Simulation summary

[PBEsol on HSE06 geometries] gallium arsenide, (C_As–v_As) defect complex, charge +1, spin 1/2, about Cs symmetry, nucleus: Ga with 4 As at 2.45 to 2.48 Å, 4.0 Å from the atom with the most spin, mean of 2 alike (remark: this charge is never the stable one; the isotropic part lacks core polarization): ⁶⁹Ga isotropic hyperfine coupling = 53.6 MHz, dipolar hyperfine coupling T(⁶⁹Ga) (A∥ = A_iso + 2T) = 3.10 MHz
[PBEsol on HSE06 geometries] gallium nitride, Mn_Ga defect, charge +1, spin 3/2, about Cs symmetry, nucleus: Ga with 4 N at 1.93 to 2.00 Å, 3.21 Å from the atom with the most spin, mean of 2 alike (remark: the isotropic part lacks core polarization): ⁶⁹Ga isotropic hyperfine coupling = 30.4 MHz, dipolar hyperfine coupling T(⁶⁹Ga) (A∥ = A_iso + 2T) = 1.97 MHz
[r2SCAN on HSE06 geometries] beta-Ga2O3 (space group C2/m), C on O's site next to Sn on Ga's site, charge 0, spin 1/2, on the Ga site with 6 O at a mean 2.00 Å and the O site with 3 Ga at a mean 1.87 Å, about Cs symmetry, nucleus: Ga with 6 O at 1.95 to 2.11 Å, 3.36 Å from the atom with the most spin (remark: this charge is never the stable one; the isotropic part lacks core polarization; in a test radical the isotropic part was over 25% off the all-electron value): ⁶⁹Ga isotropic hyperfine coupling = -7.67 MHz, dipolar hyperfine coupling T(⁶⁹Ga) (A∥ = A_iso + 2T) = 0.33 MHz
[HSE] gallium phosphide, (O_P–H_i) defect complex, charge +1, spin 1/2, about Cs symmetry, nucleus: Ga with 4 P at 2.36 Å, 3.74 Å from the atom with the most spin (remark: this charge is never the stable one; the isotropic part lacks core polarization): ⁶⁹Ga isotropic hyperfine coupling = 78.9 MHz, dipolar hyperfine coupling T(⁶⁹Ga) (A∥ = A_iso + 2T) = 4.92 MHz